NH5FeP3O10 (C2/c, No. 15) | r2SCAN+U shifted to the HSE06 gap | refractive index extrapolated to infinite wavelength: 1.60 | high-frequency dielectric constant: 2.55 | real part of the complex refractive index at 589 nm: 1.62 | Δn (long-wavelength limit): 0.051 | Δn(589 nm): 0.059 | Abbe number: 35
AgAuTe2 (Immm, No. 71) | r2SCAN+rVV10 | principal component of the electric field gradient at the silver site: 7.55 ×10²¹ V/m² | asymmetry parameter η of the Ag EFG tensor: 0.60 | principal component of the electric field gradient at the tellurium site: -24.2 ×10²¹ V/m² | asymmetry parameter η of the Te EFG tensor: 0.02